Q: What does DFT-HSE06 give for Sc on Hf's site next to interstitial H in HfO2 [Pca21] (charge -1, spin 1/2, about C1 symmetry, nucleus: O with 1 H at 1.03 Å, 1 Sc at 2.14 Å and 2 Hf at 2.18 to 2.30 Å, 1.03 Å from the atom with the most spin) (remark: this charge is never the stable one; the electron may be partly the host's own)?
A: The atomic p spin population ρp (PAW sphere) is 0.071 electrons.

Task: estimate the DFT-HSE06 result for the Y_Al–Zr_Al center in sapphire (Al₂O₃) (charge -1, spin 1, about C1 symmetry, nucleus: O with 2 Al at 1.74 to 1.83 Å, 1 Zr at 2.10 Å and 1 Y at 2.21 Å, 2.1 Å from the atom with the most spin).
Answer: atomic p spin population ρp (PAW sphere) 0.009 electrons

Q: What does DFT-HSE06 give for the Al_Si–Mg_Si center in β-Si₃N₄ (charge 0, spin 1/2, about C1 symmetry, nucleus: N with 2 Si at 1.73 Å and 1 Mg at 2.05 Å, with the most spin)?
A: The atomic p spin population ρp (PAW sphere) is 0.461 electrons.

Task: estimate the DFT-HSE06 result for the B_Si–F_O center in Si₂N₂O [Cmc2₁, #36] (charge -1, spin 1/2, about C1 symmetry, nucleus: N with 3 Si at 1.69 to 1.91 Å, 1.91 Å from the atom with the most spin) (remark: this charge is never the stable one).
Answer: atomic p spin population ρp (PAW sphere) 0.058 electrons

Task: estimate the DFT-HSE06 result for Mg on Si's site next to Mg on Si's site in α-quartz SiO2 [P3221] (charge -1, spin 1/2, about C1 symmetry, nucleus: O with 1 Si at 1.56 Å and 1 Mg at 1.88 Å, 2.49 Å from the atom with the most spin).
Answer: atomic p spin population ρp (PAW sphere) 0.029 electrons

Task: estimate the DFT-HSE06 result for Br on O's site in bixbyite In2O3 [Ia-3] (charge +2, spin 1/2, about C1 symmetry, nucleus: O with 4 In at 2.12 to 2.25 Å, 2.69 Å from the atom with the most spin).
Answer: atomic p spin population ρp (PAW sphere) 0.054 electrons

Q: What does DFT-HSE06 give for the Sc_Al–V_N center in w-AlN (charge -1, spin 1, about Cs symmetry, nucleus: N with 4 Al at 1.90 to 1.93 Å, 2.95 Å from the atom with the most spin)?
A: The atomic p spin population ρp (PAW sphere) is 0.030 electrons.

Task: estimate the DFT-HSE06 result for the Zn_Ga–Liᵢ center in β-Ga₂O₃ [C2/m, #12] (charge +2, spin 1, on the Ga site with 4 O at a mean 1.84 Å, about Cs symmetry, nucleus: O with 3 Ga at 1.86 to 1.99 Å, 2.43 Å from the atom with the most spin, mean of 2 alike).
Answer: atomic p spin population ρp (PAW sphere) 0.152 electrons

Task: estimate the DFT-HSE06 result for the Ga_Zr–Ti_Zr center in monoclinic ZrO₂ [P2₁/c, #14] (charge 0, spin 1/2, about C1 symmetry, nucleus: O with 1 Ga at 1.99 Å and 3 Zr at 2.22 to 2.40 Å, 2.59 Å from the atom with the most spin) (remark: a lower, rearranged state exists).
Answer: atomic p spin population ρp (PAW sphere) 0.046 electrons

Q: What does DFT-HSE06 give for F on O's site next to Y on Ge's site in α-quartz GeO2 [P3121] (charge -1, spin 1/2, about C1 symmetry, nucleus: O with 2 Ge at 1.74 to 1.79 Å, 1.79 Å from the atom with the most spin) (remark: this charge is never the stable one)?
A: The atomic p spin population ρp (PAW sphere) is 0.118 electrons.

Task: estimate the DFT-HSE06 result for the Ag_Zn–N_O center in B4 ZnO (charge +2, spin 1, about Cs symmetry, nucleus: O with 1 N at 1.26 Å and 2 Zn at 2.11 Å, 1.26 Å from the atom with the most spin).
Answer: atomic p spin population ρp (PAW sphere) 0.393 electrons

Q: What does DFT-HSE06 give for the Si_B–Hᵢ center in c-BN (charge +1, spin 1/2, about C3v symmetry, nucleus: N with 4 B at 1.56 to 1.60 Å and 1 H at 1.79 Å, 1.79 Å from the atom with the most spin, mean of 3 alike) (remark: this charge is never the stable one)?
A: The atomic p spin population ρp (PAW sphere) is 0.037 electrons.

Task: estimate the DFT-HSE06 result for the C_O–Sr_Hf center in HfZrO₄ [Pc, #7] (polar orthorhombic phase, Hf and Zr in alternate (001) planes, charge +1, spin 1/2, on the O site with 2 Hf and 2 Zr at a mean 2.19 Å, about C1 symmetry, nucleus: O with 1 C at 1.38 Å, 2 Hf at 2.14 to 2.56 Å and 1 Zr at 2.31 Å, 1.38 Å from the atom with the most spin) (remark: this charge is never the stable one).
Answer: atomic p spin population ρp (PAW sphere) 0.058 electrons

Q: What does DFT-HSE06 give for Fe on Ga's site next to Li on Ga's site in wurtzite GaN [P63mc] (charge 0, spin 5/2, about C1 symmetry, nucleus: N with 3 Ga at 1.94 to 1.96 Å and 1 Li at 2.30 Å, 3.84 Å from the atom with the most spin) (remark: the ground state is unsure; may be spin-contaminated)?
A: The atomic p spin population ρp (PAW sphere) is 0.513 electrons.

Q: What does DFT-HSE06 give for the point defect Ni_Ti in anatase (TiO₂) (charge -2, spin 1, about D2d symmetry, nucleus: O with 2 Ti at 1.86 to 1.87 Å and 1 Ni at 2.09 Å, 2.09 Å from the atom with the most spin, mean of 2 alike)?
A: The atomic p spin population ρp (PAW sphere) is 0.035 electrons.

Q: What does DFT-HSE06 give for the point defect Si_Y in bixbyite Y₂O₃ (charge +2, spin 1/2, on the Y site with 6 O at a mean 2.28 Å, about C1 symmetry, nucleus: O with 1 Si at 1.68 Å and 3 Y at 2.53 to 2.79 Å, 2.92 Å from the atom with the most spin)?
A: The atomic p spin population ρp (PAW sphere) is 0.024 electrons.

Q: What does DFT-HSE06 give for the point defect Y_Hf in hafnon (HfSiO₄) (charge 0, spin 1/2, about C1 symmetry, nucleus: O with 1 Si at 1.60 Å, 1 Hf at 2.14 Å and 1 Y at 2.36 Å, 2.45 Å from the atom with the most spin) (remark: the defect's images may have set the spin's place)?
A: The atomic p spin population ρp (PAW sphere) is 0.066 electrons.

Q: What does DFT-HSE06 give for Bi on Sn's site in rutile SnO2 [P42/mnm] (charge 0, spin 1/2, about D2h symmetry, nucleus: O with 2 Sn at 2.04 Å and 1 Bi at 2.16 Å, 2.16 Å from the atom with the most spin, mean of 2 alike)?
A: The atomic p spin population ρp (PAW sphere) is 0.075 electrons.